Calculated properties

Q: What does mBEEF give for Bi2Mo2O7 (space group No. 227) (remark: doubtful: it includes the strain energy of another functional's geometry)?
A: The formation enthalpy is -1.7 eV atom⁻¹.

Q: What does PBEsol give for Cu2InBSe4 (space group Aem2) (remark: doubtful: it relaxed to a cell whose proportions differ from the given one's by over 8%)?
A: The formation enthalpy is -0.2 eV atom⁻¹.

Task: estimate the MACE-MPA-0+D3(BJ) (machine-learned potential) result for Ga6As5Sb (space group P3m1).
Answer: formation enthalpy -0.3 eV atom⁻¹

Q: What does RPA@PBEsol give for Mn4GaC2As (space group No. 187) (ferromagnetic order) (remark: doubtful: it includes the strain energy of another functional's geometry)?
A: The formation enthalpy is -0.1 eV atom⁻¹.

Q: What does optB88-vdW give for PtCu15 (space group No. 187) (remark: doubtful: it includes the strain energy of another functional's geometry)?
A: The formation enthalpy is 0.0 eV atom⁻¹.

Q: What does r²SCAN give for NiAuPd3Al (space group P-6m2)?
A: The formation enthalpy is -0.2 eV atom⁻¹.

Task: estimate the PBEsol result for UIr2 (space group No. 227).
Answer: formation enthalpy -0.5 eV atom⁻¹

Task: estimate the N12 result for lutetium tantalate (LuTaO4) (space group No. 141).
Answer: formation enthalpy -3.1 eV atom⁻¹

Task: estimate the GAM result for PtSn2Nb2S10 (space group P-3m1) (remark: doubtful: it includes the strain energy of another functional's geometry).
Answer: formation enthalpy -0.3 eV atom⁻¹

Q: What does r²SCAN+D3(BJ) give for Sr3Bi2O4Te2 (space group No. 166)?
A: The formation enthalpy is -1.8 eV atom⁻¹.

Q: What does vdW-DF2 give for BaGe6 (space group Cmcm) (remark: doubtful: it includes the strain energy of another functional's geometry)?
A: The formation enthalpy is -0.1 eV atom⁻¹.

Task: estimate the r²SCAN result for Cs2H4AsPO8 (space group No. 5).
Answer: formation enthalpy -1.7 eV atom⁻¹

Task: estimate the r²SCAN result for Sc4CoAu2Ga (space group No. 166).
Answer: formation enthalpy -0.6 eV atom⁻¹

Q: What does r²SCAN give for yttrium monotelluride (YTe) (space group No. 187)?
A: The formation enthalpy is -1.5 eV atom⁻¹.

Q: What does PBEsol give for HfVO4 (space group No. 129)?
A: The formation enthalpy is -2.8 eV atom⁻¹.

Task: estimate the PBEsol result for Y2ScIrGa3Sn2 (space group No. 38).
Answer: formation enthalpy -0.7 eV atom⁻¹

Task: estimate the HSE06 result for PdCu4Ag (space group No. 216) (remark: doubtful: it includes the strain energy of another functional's geometry).
Answer: formation enthalpy 0.0 eV atom⁻¹

Task: estimate the r²SCAN result for La2YO2 (space group No. 139).
Answer: formation enthalpy -2.3 eV atom⁻¹

Q: What does RPA@r²SCAN give for BaNbP2 (space group No. 166)?
A: The formation enthalpy is -0.9 eV atom⁻¹.

Q: What does r²SCAN+rVV10 give for Cd2ZnC10N4O8H14Cl4 (space group No. 2)?
A: The formation enthalpy is -0.7 eV atom⁻¹.

Q: What does SevenNet-0+D3(BJ) (machine-learned potential) give for CaS2C2O6Br6 (space group No. 148)?
A: The formation enthalpy is -1.0 eV atom⁻¹.

Task: estimate the r²SCAN+SOC result for Ta3Zr2CN4 (space group No. 156).
Answer: formation enthalpy -1.2 eV atom⁻¹

Q: What does LDA give for Sc6Zn5Al (space group Cmmm)?
A: The formation enthalpy is -0.4 eV atom⁻¹.

Q: What does PBEsol give for Sc8Ge2N2Se3S (space group No. 12)?
A: The formation enthalpy is -1.5 eV atom⁻¹.

Task: estimate the HSE06 result for CaMgZn2Al2 (space group No. 164) (remark: doubtful: it includes the strain energy of another functional's geometry).
Answer: formation enthalpy -0.2 eV atom⁻¹

Q: What does PBEsol give for Y3Hg4Al2 (space group C2/m)?
A: The formation enthalpy is -0.6 eV atom⁻¹.

Task: estimate the PBEsol result for Cd2Zn3S2Te3 (space group No. 160).
Answer: formation enthalpy -0.5 eV atom⁻¹

Task: estimate the LDA result for InGa2Sb3As6 (space group No. 156) (remark: doubtful: it includes the strain energy of another functional's geometry).
Answer: formation enthalpy 0.1 eV atom⁻¹

Task: estimate the PET-OMat-S (machine-learned potential) result for Y4Hf3 (space group No. 139).
Answer: formation enthalpy 0.1 eV atom⁻¹

Task: estimate the HSE06 result for NaBaCoH6 (space group F-43m).
Answer: formation enthalpy -0.4 eV atom⁻¹

Q: What does SevenNet-l3i5 (machine-learned potential) give for Nb5Ru (space group No. 65)?
A: The formation enthalpy is -0.1 eV atom⁻¹.

Task: estimate the PET-MAD-S 1.6 (machine-learned potential) result for Au2GeSe3 (space group Cmc21) (remark: doubtful: it relaxed to a cell whose proportions differ from the given one's by over 8%).
Answer: formation enthalpy -0.1 eV atom⁻¹